Computed values

## initially bare Al(110), after adsorbing 8.9 Br per nm², removal of one surface atom as AlBr(g), 0.90 nm² cell
RPBE//r²SCAN+rVV10 results
remark: not checked against measurements; a rebuilt layer, which a real surface needn't reach; an upper bound
removal energy (at the easiest site found, with any ligands taken from the surface): 1.38 eV

## one-OH-one-H-per-dimer Si(100)-(2×1) with all OH on the same side of the row, after 2.5 nm⁻² of the OH is displaced by F, removal of one surface atom as SiF2(g), 1.18 nm² cell
RPBE//r²SCAN+rVV10 results
remark: not checked against measurements; an upper bound
removal energy (at the easiest site found, with any ligands taken from the surface): 4.09 eV

## Si0.5Ge0.5(100)-(2×1) bearing one H on each dimer atom, following adsorption of 1.6 HF per square nanometre, removal of one surface atom as GeH2(g), 1.23 nm² cell
HSE06//r²SCAN+rVV10 results
remark: not checked against measurements; a rebuilt layer, which a real surface needn't reach; an upper bound; one random arrangement of the alloy
removal energy (at the easiest site found, with any ligands taken from the surface): 3.86 eV

## Ge(100) slab with HBr uptake of 0.8 molecules per square nanometre, built from the bare p(2×2) surface with buckled dimers, removal of one surface atom as GeBr(g), 1.28 nm² cell
r²SCAN+rVV10 results
remark: not checked against measurements; an upper bound
removal energy (at the easiest site found, with any ligands taken from the surface): 4.92 eV

## HBr/SiO2(0001) (α-quartz, 7.0 molecules nm⁻² adsorbed on the clean siloxane-bridged surface), removal of one surface atom as SiBr4(g), 1.44 nm² cell
rev-vdW-DF2//r²SCAN+rVV10 results
remark: not checked against measurements; a rebuilt layer, which a real surface needn't reach; an upper bound
removal energy (at the easiest site found, with any ligands taken from the surface): 1.33 eV

## initially clean RuAl(110) after adsorption of 8.0 F atoms per nm², removal of one surface atom as RuF5(g), 1.00 nm² cell
rev-vdW-DF2//r²SCAN+rVV10 results
remark: not checked against measurements; a rebuilt layer, which a real surface needn't reach; an upper bound; its electronic state is in doubt; r2SCAN+rVV10's magnetism here may be an artefact
removal energy (at the easiest site found, with any ligands taken from the surface): 14.16 eV

## MoS2 (monolayer) after 1:2 replacement of sulfur by oxygen (8.6 S nm⁻² replaced), removal of one surface atom as SO2(g), 1.40 nm² cell
rev-vdW-DF2//r²SCAN+rVV10 results
remark: not checked against measurements; a rebuilt layer, which a real surface needn't reach; an upper bound
removal energy (at the easiest site found, with any ligands taken from the surface): 0.16 eV

## HF-covered GaAs(110) (8.9 HF/nm², initially bare), removal of one surface atom as GaF(g), 1.35 nm² cell
r²SCAN+rVV10 results
remark: not checked against measurements; an upper bound
removal energy (at the easiest site found, with any ligands taken from the surface): 3.30 eV

## initially clean InP(110) after adsorption of 4.1 Cl atoms per nm², removal of one surface atom as PCl3(g), 1.47 nm² cell
HSE06//r²SCAN+rVV10 results
remark: not checked against measurements; a rebuilt layer, which a real surface needn't reach; an upper bound
removal energy (at the easiest site found, with any ligands taken from the surface): 4.11 eV

## bare Cu(110) following bromine adsorption, 8.4 × 10¹⁴ cm⁻² Br added, removal of one surface atom as CuBr2(g), 0.72 nm² cell
rev-vdW-DF2//r²SCAN+rVV10 results
remark: not checked against measurements; an upper bound
removal energy (at the easiest site found, with any ligands taken from the surface): 2.85 eV

## rearranged form of bare C54-TiSi2(001), after adsorbing 5.1 H per nm², removal of one surface atom as Ti(g), 1.57 nm² cell
rev-vdW-DF2//r²SCAN+rVV10 results
remark: not checked against measurements; an upper bound
removal energy (at the easiest site found, with any ligands taken from the surface): 6.89 eV

## fluorinated monoclinic-phase ZrO2(-111) in a rearranged configuration with surface fluorine, at an adsorbed HF loading of 4.5/nm², removal of one surface atom as H2O(g), 1.33 nm² cell
HSE06//r²SCAN+rVV10 results
remark: not checked against measurements; a rebuilt layer, which a real surface needn't reach; an upper bound
removal energy (at the easiest site found, with any ligands taken from the surface): 1.13 eV

## bare Ni(100) following nitrogen adsorption, 12.5 × 10¹⁴ cm⁻² N added, removal of one surface atom as Ni(g), 0.96 nm² cell
RPBE//r²SCAN+rVV10 results
remark: not checked against measurements; a lower structure may exist; a rebuilt layer, which a real surface needn't reach; an upper bound; its electronic state is in doubt; the slab may be too thin
removal energy (at the easiest site found, with any ligands taken from the surface): 4.84 eV

## initially bare Mo(110), after adsorbing 14.3 Br per nm², removal of one surface atom as MoBr4(g), 0.84 nm² cell
RPBE//r²SCAN+rVV10 results
remark: not checked against measurements; a rebuilt layer, which a real surface needn't reach; an upper bound
removal energy (at the easiest site found, with any ligands taken from the surface): -2.09 eV

## initially bare β-Si3N4(10-10), after replacing 6.0 N per nm² by 3 F each, removal of one surface atom as SiF4(g), 1.32 nm² cell
r²SCAN+rVV10 results
remark: not checked against measurements; a rebuilt layer, which a real surface needn't reach; an upper bound
removal energy (at the easiest site found, with any ligands taken from the surface): 3.10 eV

## initially bare wurtzite ZnO(10-10) with 1.5 × 10¹⁴ O cm⁻² each replaced by 2 Br, removal of one surface atom as ZnBr2(g), 1.34 nm² cell
rev-vdW-DF2//r²SCAN+rVV10 results
remark: not checked against measurements; an upper bound
removal energy (at the easiest site found, with any ligands taken from the surface): 3.14 eV